Relaxed structures from a DFT study of these cases:
- a 2-atom Mo cluster on bare monoclinic WO3(001)
- a single Mo adatom on bare monoclinic WO3(001)
- a 3-atom Mo cluster on bare monoclinic WO3(001)
- a 4-atom Mo cluster on bare monoclinic WO3(001)
- a 5-atom Mo cluster on bare monoclinic WO3(001)
- a 6-atom Mo cluster on bare monoclinic WO3(001)

They can include metastable forms and reference structures, such as a clean host or a free molecule. Learned potentials proposed many of the starting structures, and made any amorphous part.

A slab (Mo3O96W32, net moment 1.9 μB), relaxed in r2SCAN+rVV10 with the first 64 atoms held:
131
Lattice="10.4162 0 0 -0.0416 10.4161 0 0 0 34.3" pbc="T T F"
O 4.424 1.112 2
O 9.318 1.441 2.007
O 9.612 6.32 2
O 4.089 6.649 2.007
W 4.149 1.048 3.661
W 9.276 1.123 3.662
O 8.126 4.812 3.746
O 2.88 4.854 3.699
W 4.048 6.331 3.662
W 9.336 6.256 3.661
O 2.897 10.02 3.746
O 8.067 10.062 3.699
O 2.665 2.281 3.782
O 5.56 5.126 3.781
O 7.852 7.489 3.782
O 0.332 10.335 3.781
O 7.857 2.3 4.171
O 0.109 2.528 4.24
O 5.28 2.56 4.194
O 0.368 5.108 4.168
O 2.628 7.508 4.171
O 5.297 7.736 4.24
O 0.051 7.768 4.194
O 5.555 10.316 4.168
W 1.564 3.659 4.407
W 6.673 3.763 4.408
W 6.751 8.867 4.407
W 1.444 8.971 4.408
O 9.296 0.739 5.964
O 3.805 1.02 5.976
O 4.067 5.947 5.964
O 8.992 6.228 5.976
O 1.916 3.687 6.095
O 6.723 4.072 6.104
O 7.103 8.895 6.095
O 1.494 9.28 6.104
W 4.214 0.994 7.665
W 9.344 1.102 7.664
O 0.459 2.131 7.727
O 5.624 2.179 7.666
O 8.207 2.538 7.728
O 0.05 4.708 7.725
W 9.402 6.202 7.665
W 4.115 6.31 7.664
O 5.646 7.339 7.727
O 0.395 7.387 7.666
O 2.978 7.746 7.728
O 5.237 9.916 7.725
O 3.039 2.491 8.233
O 5.211 4.751 8.222
O 2.626 5.152 8.223
O 8.226 7.699 8.233
O -0.018 9.959 8.222
O 7.813 10.36 8.223
W 1.601 3.622 8.293
W 6.707 3.694 8.293
O 7.883 5.107 8.284
W 6.788 8.83 8.293
W 1.478 8.902 8.293
O 2.654 10.315 8.284
O 4.554 1.029 9.857
O 9.432 1.367 9.868
O 9.741 6.237 9.857
O 4.203 6.575 9.868
O 6.713 3.248 9.975
O 1.216 3.589 9.999
O 1.505 8.463 9.988
O 6.389 8.798 9.996
W 4.195 0.991 11.553
W 9.453 0.987 11.558
O 2.728 2.12 11.64
O 3.026 4.738 11.563
O 8.273 4.657 11.558
W 4.231 6.181 11.556
W 9.353 6.171 11.558
O 7.915 7.363 11.592
O 3.069 9.888 11.611
O 8.228 9.936 11.561
O 0.47 10.254 11.65
O 5.696 5.044 11.666
O 7.959 2.093 12.087
O 2.738 7.306 12.113
W 1.587 8.758 12.13
W 6.78 8.83 12.123
O 5.649 10.291 12.078
O 0.164 2.418 12.189
O 5.302 2.461 12.155
W 6.818 3.549 12.202
W 1.607 3.611 12.171
O 0.43 5.063 12.175
O 5.344 7.631 12.17
O 0.088 7.66 12.152
O 8.698 6.077 13.643
O 9.377 0.546 13.692
O 4.232 5.713 13.724
O 3.866 0.859 13.817
O 2.084 3.55 13.887
O 6.919 3.825 13.94
O 7.072 8.894 13.902
O 1.716 9.145 13.886
O 0.613 7.226 15
W 9.534 6.219 15.178
O 0.168 4.605 15.276
W 9.575 0.876 15.366
O 0.603 2.004 15.414
W 4.359 6.069 15.395
W 4.138 0.899 15.512
O 5.801 7.268 15.51
O 5.678 2.002 15.673
O 3.191 7.536 15.663
O 8.569 7.852 15.724
O 8.462 2.363 15.834
W 1.665 8.651 15.866
W 6.838 8.88 15.928
W 1.727 3.554 15.955
O 0.128 9.852 15.972
O 5.309 9.877 16.004
O 7.956 10.342 16.031
O 5.483 4.726 16.104
O 2.887 4.995 16.09
O 3.156 2.284 16.208
W 6.839 3.359 16.169
O 2.764 10.111 16.197
O 8.243 4.887 16.305
Mo 10.092 4.358 17.25
Mo 8.224 6.648 17.301
O 1.241 7.934 17.485
O 7.034 8.279 17.644
O 1.132 3.204 17.75
O 6.869 3.209 17.866
Mo 10.377 6.531 18.164

A slab (Mo3O96W32, net moment 2 μB), relaxed in r2SCAN+rVV10 with the first 64 atoms held:
131
Lattice="10.4162 0 0 -0.0416 10.4161 0 0 0 34.3" pbc="T T F"
O 4.424 1.112 2
O 9.318 1.441 2.007
O 9.612 6.32 2
O 4.089 6.649 2.007
W 4.149 1.048 3.661
W 9.276 1.123 3.662
O 8.126 4.812 3.746
O 2.88 4.854 3.699
W 4.048 6.331 3.662
W 9.336 6.256 3.661
O 2.897 10.02 3.746
O 8.067 10.062 3.699
O 2.665 2.281 3.782
O 5.56 5.126 3.781
O 7.852 7.489 3.782
O 0.332 10.335 3.781
O 7.857 2.3 4.171
O 0.109 2.528 4.24
O 5.28 2.56 4.194
O 0.368 5.108 4.168
O 2.628 7.508 4.171
O 5.297 7.736 4.24
O 0.051 7.768 4.194
O 5.555 10.316 4.168
W 1.564 3.659 4.407
W 6.673 3.763 4.408
W 6.751 8.867 4.407
W 1.444 8.971 4.408
O 9.296 0.739 5.964
O 3.805 1.02 5.976
O 4.067 5.947 5.964
O 8.992 6.228 5.976
O 1.916 3.687 6.095
O 6.723 4.072 6.104
O 7.103 8.895 6.095
O 1.494 9.28 6.104
W 4.214 0.994 7.665
W 9.344 1.102 7.664
O 0.459 2.131 7.727
O 5.624 2.179 7.666
O 8.207 2.538 7.728
O 0.05 4.708 7.725
W 9.402 6.202 7.665
W 4.115 6.31 7.664
O 5.646 7.339 7.727
O 0.395 7.387 7.666
O 2.978 7.746 7.728
O 5.237 9.916 7.725
O 3.039 2.491 8.233
O 5.211 4.751 8.222
O 2.626 5.152 8.223
O 8.226 7.699 8.233
O -0.018 9.959 8.222
O 7.813 10.36 8.223
W 1.601 3.622 8.293
W 6.707 3.694 8.293
O 7.883 5.107 8.284
W 6.788 8.83 8.293
W 1.478 8.902 8.293
O 2.654 10.315 8.284
O 4.554 1.029 9.857
O 9.432 1.367 9.868
O 9.741 6.237 9.857
O 4.203 6.575 9.868
O 6.754 3.293 9.996
O 1.183 3.607 9.997
O 1.538 8.461 9.975
O 6.356 8.807 9.989
W 9.455 0.935 11.55
O 2.709 2.163 11.539
O 8.191 9.937 11.489
W 4.182 1.046 11.552
O 3.023 4.757 11.551
W 4.207 6.192 11.561
W 9.37 6.267 11.555
O 7.884 7.361 11.556
O 0.488 10.247 11.577
O 8.279 4.706 11.702
O 5.681 5.068 11.727
O 3.072 9.915 11.709
O 7.976 2.093 12.148
O 5.317 2.487 12.085
W 1.555 3.63 12.092
O 0.427 5.079 12.128
O 0.076 7.687 12.099
W 6.737 8.846 12.099
O 5.636 10.317 12.132
O 0.164 2.405 12.202
W 6.85 3.569 12.191
O 2.739 7.309 12.165
O 5.314 7.66 12.159
W 1.613 8.794 12.221
O 9.49 0.268 13.596
O 3.75 1.14 13.704
O 8.895 6.293 13.725
O 2.079 3.666 13.825
O 4.274 5.802 13.89
O 7.131 8.784 13.857
O 1.557 9.089 13.949
O 6.822 3.814 13.978
O 0.733 1.957 15.07
W 9.68 0.919 15.201
O 0.259 4.88 15.222
O 8.733 2.614 15.297
O 5.212 9.874 15.303
W 4.116 0.94 15.371
W 9.376 6.214 15.378
W 4.317 6.006 15.589
O 7.861 0.168 15.696
O 5.667 1.967 15.779
W 1.664 3.599 15.771
O 0.364 7.41 15.774
W 6.754 8.81 15.838
O 5.662 7.319 15.889
O 3.084 7.491 15.918
W 6.955 3.389 15.968
O 8.244 7.694 16.022
O 3.063 2.369 16.103
O 2.767 10.211 16.11
O 5.498 4.665 16.213
O 2.835 4.978 16.195
O 8.261 4.99 16.286
W 1.692 8.656 16.28
O -0.027 10.114 16.428
Mo 9.083 3.004 17.284
O 0.655 3.432 17.276
Mo 7.352 0.949 17.516
O 6.572 9.461 17.529
O 7.129 2.916 17.975
O 1.604 8.548 17.971
Mo 9.506 0.788 18.089

A slab (Mo3O96W32, net moment 1.9 μB), relaxed in r2SCAN+rVV10 with the first 64 atoms held:
131
Lattice="10.4162 0 0 -0.0416 10.4161 0 0 0 34.3" pbc="T T F"
O 4.424 1.112 2
O 9.318 1.441 2.007
O 9.612 6.32 2
O 4.089 6.649 2.007
W 4.149 1.048 3.661
W 9.276 1.123 3.662
O 8.126 4.812 3.746
O 2.88 4.854 3.699
W 4.048 6.331 3.662
W 9.336 6.256 3.661
O 2.897 10.02 3.746
O 8.067 10.062 3.699
O 2.665 2.281 3.782
O 5.56 5.126 3.781
O 7.852 7.489 3.782
O 0.332 10.335 3.781
O 7.857 2.3 4.171
O 0.109 2.528 4.24
O 5.28 2.56 4.194
O 0.368 5.108 4.168
O 2.628 7.508 4.171
O 5.297 7.736 4.24
O 0.051 7.768 4.194
O 5.555 10.316 4.168
W 1.564 3.659 4.407
W 6.673 3.763 4.408
W 6.751 8.867 4.407
W 1.444 8.971 4.408
O 9.296 0.739 5.964
O 3.805 1.02 5.976
O 4.067 5.947 5.964
O 8.992 6.228 5.976
O 1.916 3.687 6.095
O 6.723 4.072 6.104
O 7.103 8.895 6.095
O 1.494 9.28 6.104
W 4.214 0.994 7.665
W 9.344 1.102 7.664
O 0.459 2.131 7.727
O 5.624 2.179 7.666
O 8.207 2.538 7.728
O 0.05 4.708 7.725
W 9.402 6.202 7.665
W 4.115 6.31 7.664
O 5.646 7.339 7.727
O 0.395 7.387 7.666
O 2.978 7.746 7.728
O 5.237 9.916 7.725
O 3.039 2.491 8.233
O 5.211 4.751 8.222
O 2.626 5.152 8.223
O 8.226 7.699 8.233
O -0.018 9.959 8.222
O 7.813 10.36 8.223
W 1.601 3.622 8.293
W 6.707 3.694 8.293
O 7.883 5.107 8.284
W 6.788 8.83 8.293
W 1.478 8.902 8.293
O 2.654 10.315 8.284
O 4.554 1.029 9.857
O 9.432 1.367 9.868
O 9.741 6.237 9.857
O 4.203 6.575 9.868
O 6.733 3.24 9.993
O 1.208 3.577 9.995
O 1.502 8.444 9.973
O 6.391 8.793 9.992
W 4.194 0.963 11.555
W 9.447 0.977 11.556
O 2.759 2.147 11.64
O 8.267 4.69 11.572
O 2.993 4.761 11.577
O 5.649 5.034 11.621
W 4.199 6.203 11.557
W 9.392 6.202 11.55
O 7.929 7.358 11.613
O 3.043 9.886 11.587
O 8.192 9.963 11.572
O 0.45 10.234 11.611
W 6.813 3.573 12.089
O 0.087 7.645 12.149
O 7.995 2.113 12.17
O 0.178 2.374 12.223
O 5.338 2.43 12.164
W 1.603 3.6 12.188
O 0.411 5.04 12.162
O 2.751 7.326 12.153
O 5.357 7.596 12.225
W 1.578 8.782 12.195
W 6.796 8.807 12.194
O 5.612 10.255 12.167
O 9.512 0.305 13.74
O 3.642 0.815 13.726
O 8.857 6.141 13.707
O 4.172 5.641 13.765
O 2.013 3.592 13.912
O 6.854 4.063 13.858
O 7.226 8.809 13.912
O 1.605 9.114 13.915
O 5.421 2.246 15.108
O 8.105 2.12 15.279
W 3.98 0.781 15.414
W 9.486 0.805 15.376
W 4.18 6.174 15.394
W 9.309 6.178 15.358
O 5.466 7.479 15.412
O 0.246 2.223 15.51
O 0.34 4.96 15.477
O 0.137 7.522 15.548
O 5.527 10.101 15.505
O 2.797 7.308 15.649
W 6.939 3.641 15.75
O 2.826 2.157 16.114
W 1.417 3.588 16.066
W 6.76 8.67 16.115
O 8.312 4.84 16.211
O 8.075 7.388 16.167
W 1.485 8.638 16.228
O 2.915 9.919 16.182
O 0.216 10.082 16.215
O 3.062 4.776 16.313
O 5.521 5.097 16.349
O 8 10.245 16.358
Mo 6.485 1.277 16.537
Mo 4.509 3.348 16.564
O 7.284 2.808 17.688
O 1.078 3.586 17.728
O 6.255 8.679 17.741
O 1.494 8.265 17.878
Mo 5.506 2.314 18.361

A slab (Mo3O96W32, net moment 0.5 μB), relaxed in r2SCAN+rVV10 with the first 64 atoms held:
131
Lattice="10.4162 0 0 -0.0416 10.4161 0 0 0 34.3" pbc="T T F"
O 4.424 1.112 2
O 9.318 1.441 2.007
O 9.612 6.32 2
O 4.089 6.649 2.007
W 4.149 1.048 3.661
W 9.276 1.123 3.662
O 8.126 4.812 3.746
O 2.88 4.854 3.699
W 4.048 6.331 3.662
W 9.336 6.256 3.661
O 2.897 10.02 3.746
O 8.067 10.062 3.699
O 2.665 2.281 3.782
O 5.56 5.126 3.781
O 7.852 7.489 3.782
O 0.332 10.335 3.781
O 7.857 2.3 4.171
O 0.109 2.528 4.24
O 5.28 2.56 4.194
O 0.368 5.108 4.168
O 2.628 7.508 4.171
O 5.297 7.736 4.24
O 0.051 7.768 4.194
O 5.555 10.316 4.168
W 1.564 3.659 4.407
W 6.673 3.763 4.408
W 6.751 8.867 4.407
W 1.444 8.971 4.408
O 9.296 0.739 5.964
O 3.805 1.02 5.976
O 4.067 5.947 5.964
O 8.992 6.228 5.976
O 1.916 3.687 6.095
O 6.723 4.072 6.104
O 7.103 8.895 6.095
O 1.494 9.28 6.104
W 4.214 0.994 7.665
W 9.344 1.102 7.664
O 0.459 2.131 7.727
O 5.624 2.179 7.666
O 8.207 2.538 7.728
O 0.05 4.708 7.725
W 9.402 6.202 7.665
W 4.115 6.31 7.664
O 5.646 7.339 7.727
O 0.395 7.387 7.666
O 2.978 7.746 7.728
O 5.237 9.916 7.725
O 3.039 2.491 8.233
O 5.211 4.751 8.222
O 2.626 5.152 8.223
O 8.226 7.699 8.233
O -0.018 9.959 8.222
O 7.813 10.36 8.223
W 1.601 3.622 8.293
W 6.707 3.694 8.293
O 7.883 5.107 8.284
W 6.788 8.83 8.293
W 1.478 8.902 8.293
O 2.654 10.315 8.284
O 4.554 1.029 9.857
O 9.432 1.367 9.868
O 9.741 6.237 9.857
O 4.203 6.575 9.868
O 6.764 3.257 10
O 1.203 3.558 10.018
O 1.499 8.506 10.023
O 6.395 8.818 10.034
W 9.447 0.987 11.545
O 3.035 4.667 11.495
W 4.221 1.026 11.558
O 5.768 5.045 11.596
W 4.234 6.095 11.585
W 9.406 6.223 11.56
O 7.886 7.304 11.623
O 8.304 9.906 11.554
O 2.704 2.083 11.697
O 8.334 4.644 11.708
O 3.121 9.898 11.676
O 0.495 10.334 11.666
W 1.612 8.778 12.032
W 6.751 8.824 11.957
O 7.92 2.038 12.101
O 5.281 2.505 12.115
W 1.562 3.604 12.095
O 0.497 5.113 12.108
O 2.692 7.328 12.065
O 0.043 7.705 12.075
O 5.348 7.691 12.138
O 5.716 10.341 12.078
O 0.087 2.474 12.158
W 6.855 3.555 12.164
O 4.195 5.804 13.481
O 9.019 6.172 13.692
O 4.004 0.759 13.826
O 7.327 8.991 13.835
O 9.435 0.702 13.932
O 1.864 3.523 13.893
O 1.478 9.196 13.874
O 6.869 3.725 13.961
O 6.042 7.146 14.921
O 3.3 7.985 15.115
W 4.323 6.334 15.26
W 9.415 6.109 15.363
O 0.492 7.279 15.443
W 4.256 0.917 15.518
W 9.454 0.869 15.633
O 0.14 4.686 15.622
O 2.741 5.203 15.636
W 7.02 8.604 15.577
W 1.566 8.786 15.692
O 5.747 1.931 15.825
O 5.281 4.682 15.847
O 3.143 2.297 15.908
W 1.625 3.516 15.9
O 5.418 9.681 15.938
O 0.473 2.073 15.998
O 8.009 5.009 15.988
O 8.309 2.321 16.111
W 6.886 3.52 16.085
O 8.449 7.557 16.167
O 8.018 10.114 16.182
O 0.22 9.91 16.261
O 3.031 10.101 16.447
Mo 4.188 8.341 16.955
Mo 2.934 5.911 17.443
Mo 5.348 5.778 17.533
O 5.976 7.641 17.472
O 2.316 7.768 17.456
O 1.906 4.052 17.603
O 6.476 3.856 17.79

A slab (Mo3O96W32, net moment 1.5 μB), relaxed in r2SCAN+rVV10 with the first 64 atoms held:
131
Lattice="10.4162 0 0 -0.0416 10.4161 0 0 0 34.3" pbc="T T F"
O 4.424 1.112 2
O 9.318 1.441 2.007
O 9.612 6.32 2
O 4.089 6.649 2.007
W 4.149 1.048 3.661
W 9.276 1.123 3.662
O 8.126 4.812 3.746
O 2.88 4.854 3.699
W 4.048 6.331 3.662
W 9.336 6.256 3.661
O 2.897 10.02 3.746
O 8.067 10.062 3.699
O 2.665 2.281 3.782
O 5.56 5.126 3.781
O 7.852 7.489 3.782
O 0.332 10.335 3.781
O 7.857 2.3 4.171
O 0.109 2.528 4.24
O 5.28 2.56 4.194
O 0.368 5.108 4.168
O 2.628 7.508 4.171
O 5.297 7.736 4.24
O 0.051 7.768 4.194
O 5.555 10.316 4.168
W 1.564 3.659 4.407
W 6.673 3.763 4.408
W 6.751 8.867 4.407
W 1.444 8.971 4.408
O 9.296 0.739 5.964
O 3.805 1.02 5.976
O 4.067 5.947 5.964
O 8.992 6.228 5.976
O 1.916 3.687 6.095
O 6.723 4.072 6.104
O 7.103 8.895 6.095
O 1.494 9.28 6.104
W 4.214 0.994 7.665
W 9.344 1.102 7.664
O 0.459 2.131 7.727
O 5.624 2.179 7.666
O 8.207 2.538 7.728
O 0.05 4.708 7.725
W 9.402 6.202 7.665
W 4.115 6.31 7.664
O 5.646 7.339 7.727
O 0.395 7.387 7.666
O 2.978 7.746 7.728
O 5.237 9.916 7.725
O 3.039 2.491 8.233
O 5.211 4.751 8.222
O 2.626 5.152 8.223
O 8.226 7.699 8.233
O -0.018 9.959 8.222
O 7.813 10.36 8.223
W 1.601 3.622 8.293
W 6.707 3.694 8.293
O 7.883 5.107 8.284
W 6.788 8.83 8.293
W 1.478 8.902 8.293
O 2.654 10.315 8.284
O 4.554 1.029 9.857
O 9.432 1.367 9.868
O 9.741 6.237 9.857
O 4.203 6.575 9.868
O 6.716 3.247 9.992
O 1.218 3.6 10.021
O 1.512 8.459 10.01
O 6.386 8.81 10.02
W 4.179 0.994 11.542
W 9.464 0.98 11.549
W 4.244 6.169 11.546
W 9.339 6.169 11.546
O 2.713 2.112 11.622
O 8.288 4.645 11.552
O 3.041 4.733 11.565
O 5.713 5.052 11.644
O 7.9 7.353 11.579
O 3.081 9.88 11.613
O 8.244 9.926 11.567
O 0.482 10.26 11.636
O 7.955 2.069 12.084
O 5.288 2.465 12.149
W 1.591 3.62 12.127
O 2.736 7.288 12.114
O 0.075 7.664 12.142
W 1.588 8.734 12.078
W 6.763 8.838 12.066
O 5.652 10.308 12.085
O 0.152 2.424 12.187
W 6.819 3.528 12.159
O 0.43 5.078 12.173
O 5.335 7.638 12.171
O 8.67 6.078 13.633
O 9.397 0.53 13.685
O 4.257 5.698 13.711
O 3.836 0.863 13.798
O 2.076 3.55 13.855
O 6.923 3.822 13.9
O 7.07 8.889 13.879
O 1.713 9.141 13.856
O 0.621 7.212 14.957
W 9.543 6.216 15.146
O 0.16 4.594 15.237
W 9.59 0.871 15.356
O 0.622 1.996 15.414
W 4.378 6.068 15.379
W 4.137 0.907 15.485
O 5.81 7.256 15.504
O 5.698 1.999 15.608
O 3.212 7.543 15.604
O 8.59 7.87 15.695
O 8.493 2.394 15.784
W 1.683 8.654 15.802
W 1.735 3.565 15.911
W 6.859 8.898 15.856
O 5.321 9.887 15.946
O 0.136 9.848 15.959
O 7.965 10.371 16.028
W 6.853 3.346 16.13
O 5.497 4.712 16.084
O 2.895 5.007 16.075
O 3.188 2.309 16.183
O 2.77 10.122 16.164
O 8.231 4.89 16.307
Mo 10.105 4.351 17.217
Mo 8.24 6.665 17.261
O 1.258 7.921 17.415
O 7.048 8.282 17.582
O 1.151 3.217 17.719
O 6.867 3.144 17.822
Mo -0.017 6.528 18.116

A slab (Mo3O96W32, net moment 0.9 μB), relaxed in r2SCAN+rVV10 with the first 64 atoms held:
131
Lattice="10.4162 0 0 -0.0416 10.4161 0 0 0 34.3" pbc="T T F"
O 4.424 1.112 2
O 9.318 1.441 2.007
O 9.612 6.32 2
O 4.089 6.649 2.007
W 4.149 1.048 3.661
W 9.276 1.123 3.662
O 8.126 4.812 3.746
O 2.88 4.854 3.699
W 4.048 6.331 3.662
W 9.336 6.256 3.661
O 2.897 10.02 3.746
O 8.067 10.062 3.699
O 2.665 2.281 3.782
O 5.56 5.126 3.781
O 7.852 7.489 3.782
O 0.332 10.335 3.781
O 7.857 2.3 4.171
O 0.109 2.528 4.24
O 5.28 2.56 4.194
O 0.368 5.108 4.168
O 2.628 7.508 4.171
O 5.297 7.736 4.24
O 0.051 7.768 4.194
O 5.555 10.316 4.168
W 1.564 3.659 4.407
W 6.673 3.763 4.408
W 6.751 8.867 4.407
W 1.444 8.971 4.408
O 9.296 0.739 5.964
O 3.805 1.02 5.976
O 4.067 5.947 5.964
O 8.992 6.228 5.976
O 1.916 3.687 6.095
O 6.723 4.072 6.104
O 7.103 8.895 6.095
O 1.494 9.28 6.104
W 4.214 0.994 7.665
W 9.344 1.102 7.664
O 0.459 2.131 7.727
O 5.624 2.179 7.666
O 8.207 2.538 7.728
O 0.05 4.708 7.725
W 9.402 6.202 7.665
W 4.115 6.31 7.664
O 5.646 7.339 7.727
O 0.395 7.387 7.666
O 2.978 7.746 7.728
O 5.237 9.916 7.725
O 3.039 2.491 8.233
O 5.211 4.751 8.222
O 2.626 5.152 8.223
O 8.226 7.699 8.233
O -0.018 9.959 8.222
O 7.813 10.36 8.223
W 1.601 3.622 8.293
W 6.707 3.694 8.293
O 7.883 5.107 8.284
W 6.788 8.83 8.293
W 1.478 8.902 8.293
O 2.654 10.315 8.284
O 4.554 1.029 9.857
O 9.432 1.367 9.868
O 9.741 6.237 9.857
O 4.203 6.575 9.868
O 6.76 3.238 9.99
O 1.226 3.615 10.016
O 1.544 8.459 9.998
O 6.381 8.826 9.994
W 4.208 1.025 11.547
W 9.481 0.953 11.549
O 5.739 5.068 11.536
W 4.279 6.176 11.548
O 2.707 2.11 11.588
O 8.308 4.679 11.639
W 9.368 6.247 11.566
O 7.918 7.382 11.552
O 3.109 9.881 11.617
O 8.232 9.954 11.578
O 0.505 10.269 11.594
O 3.076 4.729 11.67
O 0.125 2.439 12.133
O 5.293 2.495 12.065
W 1.578 3.608 12.114
W 6.851 3.555 12.113
O 0.119 7.696 12.116
W 1.655 8.77 12.115
O 7.961 2.098 12.155
O 0.477 5.101 12.169
O 2.754 7.281 12.188
O 5.343 7.64 12.163
W 6.774 8.854 12.173
O 5.637 10.321 12.157
O 8.843 6.238 13.624
O 9.56 0.482 13.701
O 4.486 5.703 13.725
O 3.768 1.03 13.806
O 1.935 3.411 13.87
O 6.671 3.908 13.866
O 7.151 8.83 13.882
O 1.751 9.204 13.866
O 10.321 4.48 14.933
O 0.194 7.672 14.933
O 7.933 2.15 15.05
Mo 1.418 5.983 15.265
W 9.157 6.398 15.346
W 9.281 0.894 15.356
W 4.429 6.039 15.405
W 4.017 0.958 15.501
O 2.92 7.335 15.489
O 5.388 10.11 15.605
O 5.564 7.437 15.693
W 6.802 3.407 15.911
W 1.438 3.561 15.895
O 3.015 4.828 15.916
O 7.941 4.996 15.855
W 1.483 8.826 15.886
O 5.376 2.197 15.958
O 0.235 10.144 16.021
O 10.299 2.262 16.124
O 2.718 2.125 16.154
O 5.498 4.809 16.239
O 8.172 7.674 16.196
O 2.914 9.961 16.239
W 6.678 8.918 16.253
O 8.022 10.282 16.262
Mo 9.585 4.246 16.834
Mo 0.8 5.906 17.447
O 1.096 7.986 17.44
O 7.645 3.18 17.459
O 1.093 3.921 17.801
O 6.312 8.899 17.902

A slab (Mo3O96W32, net moment 0.2 μB), relaxed in r2SCAN+rVV10 with the first 64 atoms held:
131
Lattice="10.4162 0 0 -0.0416 10.4161 0 0 0 34.3" pbc="T T F"
O 4.424 1.112 2
O 9.318 1.441 2.007
O 9.612 6.32 2
O 4.089 6.649 2.007
W 4.149 1.048 3.661
W 9.276 1.123 3.662
O 8.126 4.812 3.746
O 2.88 4.854 3.699
W 4.048 6.331 3.662
W 9.336 6.256 3.661
O 2.897 10.02 3.746
O 8.067 10.062 3.699
O 2.665 2.281 3.782
O 5.56 5.126 3.781
O 7.852 7.489 3.782
O 0.332 10.335 3.781
O 7.857 2.3 4.171
O 0.109 2.528 4.24
O 5.28 2.56 4.194
O 0.368 5.108 4.168
O 2.628 7.508 4.171
O 5.297 7.736 4.24
O 0.051 7.768 4.194
O 5.555 10.316 4.168
W 1.564 3.659 4.407
W 6.673 3.763 4.408
W 6.751 8.867 4.407
W 1.444 8.971 4.408
O 9.296 0.739 5.964
O 3.805 1.02 5.976
O 4.067 5.947 5.964
O 8.992 6.228 5.976
O 1.916 3.687 6.095
O 6.723 4.072 6.104
O 7.103 8.895 6.095
O 1.494 9.28 6.104
W 4.214 0.994 7.665
W 9.344 1.102 7.664
O 0.459 2.131 7.727
O 5.624 2.179 7.666
O 8.207 2.538 7.728
O 0.05 4.708 7.725
W 9.402 6.202 7.665
W 4.115 6.31 7.664
O 5.646 7.339 7.727
O 0.395 7.387 7.666
O 2.978 7.746 7.728
O 5.237 9.916 7.725
O 3.039 2.491 8.233
O 5.211 4.751 8.222
O 2.626 5.152 8.223
O 8.226 7.699 8.233
O -0.018 9.959 8.222
O 7.813 10.36 8.223
W 1.601 3.622 8.293
W 6.707 3.694 8.293
O 7.883 5.107 8.284
W 6.788 8.83 8.293
W 1.478 8.902 8.293
O 2.654 10.315 8.284
O 4.554 1.029 9.857
O 9.432 1.367 9.868
O 9.741 6.237 9.857
O 4.203 6.575 9.868
O 6.764 3.298 9.997
O 1.149 3.587 10.013
O 1.542 8.477 10.01
O 6.373 8.813 10.023
O 2.695 2.084 11.538
O 3.035 4.704 11.477
O 7.867 7.299 11.539
W 9.388 0.973 11.552
W 4.24 1.085 11.565
W 4.164 6.159 11.568
W 9.389 6.267 11.553
O 8.245 9.916 11.57
O 0.484 10.315 11.551
O 8.328 4.684 11.681
O 5.685 5.12 11.729
O 3.114 9.912 11.731
O 5.306 2.543 12.015
W 1.524 3.587 11.977
W 6.7 8.796 12.016
O 0.095 2.45 12.145
O 0.505 5.112 12.141
O 0.036 7.72 12.101
W 1.596 8.875 12.053
O 5.688 10.316 12.127
O 7.939 2.079 12.165
W 6.863 3.623 12.199
O 2.634 7.285 12.153
O 5.271 7.673 12.176
O 2.072 3.415 13.722
O 8.972 6.127 13.715
O 9.672 0.516 13.759
O 4.067 1.199 13.812
O 3.972 5.776 13.768
O 7.278 8.676 13.78
O 1.492 9.256 13.823
O 6.793 3.888 13.926
O 3.564 8.236 14.562
Mo 2.258 6.513 14.728
O 0.765 5.026 15.087
O 5.913 10.294 15.202
O 4.006 3.685 15.295
W 9.552 6.054 15.336
O 5.858 7.069 15.313
W 4.809 5.397 15.43
W 9.776 0.76 15.46
W 4.599 1.062 15.471
O 0.519 7.445 15.484
O 0.515 2.319 15.599
W 2.097 3.315 15.632
W 7.08 8.674 15.676
W 2.046 8.807 15.718
O 8.432 2.014 15.834
O 8.468 9.898 16.041
O 8.362 7.279 16.076
O 8.744 4.628 16.163
O 0.705 10.17 16.201
O 2.914 1.802 16.267
Mo 4.423 8.059 16.307
O 3.658 9.995 16.286
O 5.833 2.172 16.36
W 7.349 3.31 16.64
O 6.123 4.753 16.586
Mo 2.836 6.073 16.889
O 2.1 4.285 17.21
O 6.059 8.669 17.23
O 2.703 7.973 17.491
O 7.647 3.114 18.285
